Calculated properties

| formula | space group | method | result |
|---|---|---|---|
| Mg2Pt4Si | P4/mmm | r2SCAN | shear modulus 70 GPa; Young's modulus 186 GPa |
| HoMo2SbO9 | C2/c | r2SCAN | bulk modulus 55 GPa |